Simulation summary

At the r2SCAN+rVV10 level, the reaction Se-Se + CH3OH → Se-OCH3 + H-Se of one molecule with one Se-Se bond in GeSe2 (amorphous) (at one 2.38 Å bond picked for a low transition state, with the attacked Se bonded to 1 Ge and 1 Se, and the leaving Se to 1 Ge and 1 Se at an angle of 96° to the bond, at the transition state) (remark: a learned potential made the glass; a higher saddle may lie on the way) shows a Bader atomic charge Q of the attacked selenium centre of 0.14 e, a Bader charge of the leaving selenium of -0.54 e, a net atomic charge of the molecule's O from Bader analysis of -1.04 e and a QTAIM charge of the transferred H atom of 0.37 e.